DFT results

Formula & Space group & Case & Theory & Result \\
\hline
Ag$_2$CuIn & P3m1 & under +4.5% shear between [11$\bar{2}$0] and [0001] & r2SCAN meta-GGA & average nearest-neighbor distance ⟨d$_{NN}$⟩ 2.706 Å; distance from indium to the closest atom in its first coordination shell 2.711 Å; longest In–neighbour distance in the first coordination sphere 3.097 Å \\
CoCuGaSb & Pmc2$_1$ & (001) biaxial strain, ε$_∥$ = +2%, ε$_⊥$ = 0 & DFT (PBEsol) & average nearest-neighbor distance ⟨d$_{NN}$⟩ 2.453 Å; distance from gallium to the closest atom in its first coordination shell 2.371 Å; longest Ga–neighbour distance in the first coordination sphere 2.601 Å \\
ordered IrNiGe$_{0.75}$Si$_{1.25}$ & Pm & under +5.4% shear between [100] and [001] & DFT (PBEsol) & average nearest-neighbor distance ⟨d$_{NN}$⟩ 2.348 Å; distance from nickel to the closest atom in its first coordination shell 2.263 Å; longest Ni–neighbour distance in the first coordination sphere 2.975 Å \\
HfTi$_2$Si$_2$ & I4/mmm & (110) biaxial strain, ε$_∥$ = +2.4%, ε$_⊥$ = 0 & DFT (PBE) & average nearest-neighbor distance ⟨d$_{NN}$⟩ 2.567 Å; distance from titanium to the closest atom in its first coordination shell 2.614 Å; longest Ti–neighbour distance in the first coordination sphere 2.746 Å \\
KMgAs & P4/nmm & lattice parameters set to KMgSb values & DFT (PBEsol) & average nearest-neighbor distance ⟨d$_{NN}$⟩ 3.064 Å; average of the 4 shortest interatomic distances from the As site 2.784 Å \\
NaGaSSe & - & nanosheet & DFT (PBE) & average nearest-neighbor distance ⟨d$_{NN}$⟩ 2.633 Å; thickness between the outermost atoms 6.364 Å; unit cell dimension a 3.527 Å; average of the 4 shortest interatomic distances from the Na site 2.954 Å \\
ordered CuGa$_{0.5}$Al$_{0.5}$O$_2$ & P2/m & lattice parameters set to Cu$_2$InAlO$_4$ values & DFT (PBE) & average nearest-neighbor distance ⟨d$_{NN}$⟩ 1.939 Å; average of the 6 shortest interatomic distances from the Ga site 2.089 Å \\
Pb4Te3Se & - & sheet & DFT (PBE) & average nearest-neighbor distance ⟨d$_{NN}$⟩ 2.962 Å; thickness between the outermost atoms 3.372 Å; unit cell dimension a 9.190 Å; b lattice parameter 9.256 Å; mean distance between the Pb site and its first-shell neighbors 3.204 Å \\
ordered SrHf$_{0.5}$Ti$_{0.5}$O$_3$ & Amm2 & under +3% shear between [001] and [100] & r2SCAN meta-GGA & average nearest-neighbor distance ⟨d$_{NN}$⟩ 2.089 Å; distance from hafnium to the closest atom in its first coordination shell 2.010 Å; longest Hf–neighbour distance in the first coordination sphere 2.083 Å \\
In$_4$Al$_2$N$_5$P & Cm & (001) biaxial strain, ε$_∥$ = +3.6%, ε$_⊥$ = 0 & DFT (PBEsol) & average nearest-neighbor distance ⟨d$_{NN}$⟩ 2.117 Å; distance from indium to the closest atom in its first coordination shell 2.156 Å; longest In–neighbour distance in the first coordination sphere 2.471 Å \\
CdSnSe$_2$ & P$\bar{6}$m2 & lattice parameters set to CdSnS$_2$ values & r2SCAN+rVV10 & average nearest-neighbor distance ⟨d$_{NN}$⟩ 2.641 Å; mean distance between the Se site and its first-shell neighbors 2.659 Å \\
ZrTi2GeO8 & P2 & +3% uniaxial strain along [010], other dimensions held & DFT (PBE) & average nearest-neighbor distance ⟨d$_{NN}$⟩ 1.962 Å; distance from zirconium to the closest atom in its first coordination shell 2.075 Å; longest Zr–neighbour distance in the first coordination sphere 2.131 Å \\
PbCl$_2$ & - & nanosheet, lattice parameters set to PbBr$_2$ values & DFT (PBE) & average nearest-neighbor distance ⟨d$_{NN}$⟩ 2.956 Å; thickness between the outermost atoms 2.858 Å; average of the 3 shortest interatomic distances from the Cl site 2.956 Å \\
Ir$_5$CoAl$_6$ & Cmmm & uniaxial strain ∥ [100]: +2%, transverse dimensions constant & DFT (PBE) & average nearest-neighbor distance ⟨d$_{NN}$⟩ 2.567 Å; distance from cobalt to the closest atom in its first coordination shell 2.545 Å; longest Co–neighbour distance in the first coordination sphere 2.604 Å \\
TiMo$_2$N$_3$ & P$\bar{3}$m1 & under +4.5% shear between [0001] and [11$\bar{2}$0] & DFT (PBE) & average nearest-neighbor distance ⟨d$_{NN}$⟩ 2.115 Å; distance from molybdenum to the closest atom in its first coordination shell 2.137 Å; longest Mo–neighbour distance in the first coordination sphere 2.229 Å \\
ordered HgSe$_{0.25}$Te$_{0.75}$ & R$\bar{3}$m & lattice parameters set to Pb$_4$SeTe$_3$ values & DFT (PBE) & average nearest-neighbor distance ⟨d$_{NN}$⟩ 3.182 Å; average of the 6 shortest interatomic distances from the Hg site 3.241 Å \\
Na$_4$Fe$_3$ZnAs$_4$ & Pmm2 & uniaxial strain ∥ [100]: +1%, transverse dimensions constant & DFT (PBE) & average nearest-neighbor distance ⟨d$_{NN}$⟩ 2.635 Å; distance from iron to the closest atom in its first coordination shell 2.416 Å; longest Fe–neighbour distance in the first coordination sphere 2.904 Å \\
CdMg3Sn2O8 & Imm2 & +1.5% shear strain between [010] and [100] & DFT (PBEsol) & average nearest-neighbor distance ⟨d$_{NN}$⟩ 2.057 Å; distance from oxygen to the closest atom in its first coordination shell 2.032 Å; longest O–neighbour distance in the first coordination sphere 2.178 Å \\
PbGe$_3$O$_8$ & Cmmm & lattice parameters set to PbSn$_3$O$_8$ values & DFT (PBEsol) & average nearest-neighbor distance ⟨d$_{NN}$⟩ 2.022 Å; average of the 6 shortest interatomic distances from the Ge site 2.043 Å \\
Pt$_2$Zn$_3$ & P6$_3$/mmc & lattice parameters set to Pt$_2$Sn$_3$ values & DFT (PBEsol) & average nearest-neighbor distance ⟨d$_{NN}$⟩ 2.737 Å; mean distance between the Zn site and its first-shell neighbors 3.000 Å \\
Sc$_4$AlGaN$_6$ & C2/m & (001) biaxial strain, ε$_∥$ = +2.4%, ε$_⊥$ = 0 & DFT (PBEsol) & average nearest-neighbor distance ⟨d$_{NN}$⟩ 2.167 Å; distance from nitrogen to the closest atom in its first coordination shell 2.145 Å; longest N–neighbour distance in the first coordination sphere 2.356 Å \\
Mn$_3$Co$_2$O$_5$ & R$\bar{3}$m & (11$\bar{2}$0) biaxial strain, ε$_∥$ = -2.25%, ε$_⊥$ = 0 & DFT (PBE) & average nearest-neighbor distance ⟨d$_{NN}$⟩ 2.103 Å; distance from manganese to the closest atom in its first coordination shell 2.083 Å; longest Mn–neighbour distance in the first coordination sphere 2.215 Å \\
GaVS$_2$Se$_2$ & P2/m & under +1.8% shear between [010] and [100] & PBE+D3(BJ) & average nearest-neighbor distance ⟨d$_{NN}$⟩ 2.417 Å; distance from vanadium to the closest atom in its first coordination shell 2.343 Å; longest V–neighbour distance in the first coordination sphere 2.485 Å \\
GeSi2O6 & C2 & on the lattice of TiSi2O6 & DFT (PBEsol) & average nearest-neighbor distance ⟨d$_{NN}$⟩ 1.642 Å; average of the 4 shortest interatomic distances from the Ge site 1.747 Å \\
PbZnSSe & R3m & lattice parameters set to PbCdSSe values & DFT (PBEsol) & average nearest-neighbor distance ⟨d$_{NN}$⟩ 2.600 Å; average of the 4 shortest interatomic distances from the Zn site 2.502 Å \\
Li$_4$Au$_2$GaPb & R3m & (10$\bar{1}$0) biaxial strain, ε$_∥$ = -3%, ε$_⊥$ = 0 & DFT (PBE) & average nearest-neighbor distance ⟨d$_{NN}$⟩ 2.635 Å; distance from gallium to the closest atom in its first coordination shell 2.574 Å; longest Ga–neighbour distance in the first coordination sphere 2.770 Å \\
ScB3N4 & Pmm2 & on the lattice of AlB3N4 & PBE+D3(BJ) & average nearest-neighbor distance ⟨d$_{NN}$⟩ 1.490 Å; average of the 3 shortest interatomic distances from the Sc site 1.758 Å \\
AuGa3 & Amm2 & +4.5% biaxial strain in the (001) plane, other dimensions held & DFT (PBEsol) & average nearest-neighbor distance ⟨d$_{NN}$⟩ 2.727 Å; distance from gallium to the closest atom in its first coordination shell 2.710 Å; longest Ga–neighbour distance in the first coordination sphere 3.286 Å \\
Ba$_2$PbZr$_3$O$_9$ & P4/mmm & lattice parameters set to Ba$_2$PbTi$_3$O$_9$ values & DFT (PBEsol) & average nearest-neighbor distance ⟨d$_{NN}$⟩ 2.137 Å; average of the 6 shortest interatomic distances from the Zr site 1.977 Å \\
Na2InCrO4 & C2/m & +1.5% biaxial strain in the (001) plane, other dimensions held & DFT (PBE) & average nearest-neighbor distance ⟨d$_{NN}$⟩ 2.167 Å; distance from chromium to the closest atom in its first coordination shell 2.065 Å; longest Cr–neighbour distance in the first coordination sphere 2.090 Å \\
Nb$_8$CN$_7$ & P$\bar{3}$m1 & under +4.5% shear between [1$\bar{1}$00] and [0001] & DFT (PBE) & average nearest-neighbor distance ⟨d$_{NN}$⟩ 2.176 Å; distance from niobium to the closest atom in its first coordination shell 2.167 Å; longest Nb–neighbour distance in the first coordination sphere 2.275 Å \\
Pb$_2$AsTaO$_6$ & Pmm2 & lattice parameters set to Pb$_2$SbTaO$_6$ values & rev-vdW-DF2 & average nearest-neighbor distance ⟨d$_{NN}$⟩ 2.003 Å; average of the 5 shortest interatomic distances from the As site 2.126 Å \\